Calculated properties

Within DFT (PBEsol), TiVSi2 (Immm) is found to have a ΔE<sub>f</sub> of -0.5 eV per atom. Within r2SCAN+rVV10, a free-standing 2D crystal of MnBi<sub>2</sub>Te<sub>4</sub> (two layers, parallel, Te over Bi) is found to have a maximum site-projected spin moment of 4.332 μB.